{"compound": "pentatitanium trisilicide", "space_group": "P63/mcm", "system": "osmium replacing titanium (OsTi), lowest-energy inequivalent site", "method": "r²SCAN", "local magnetic moment on Os [μB]": 0, "Ω_rel [Å^3]": -5.7, "d_min(Os-Ti) [angstrom]": 2.55, "d_min(Os-Si) [angstrom]": 2.57}